Formula & Space group & Case & Method & Result \\
\hline
trigonal YNb$_{3}$Fe$_{8}$ & P3m1 & neutral niobium on the iron site (NbFe) (next to 6 Fe, 4 Nb and 2 Y), periodic cell with 36 atoms & r²SCAN & average outward breathing displacement of the defect's nearest neighbours 0.055 Å; largest displacement magnitude among host-lattice atoms 0.087 Å \\
cubic VIr$_{7}$ & Fm-3m & neutral interstitial oxygen (O$_{i}$), periodic cell with 32 atoms & GGA-PBEsol & density of electronic states g(E) within roughly 0.4 eV on either side of the Fermi level 0.730 states/eV per atom \\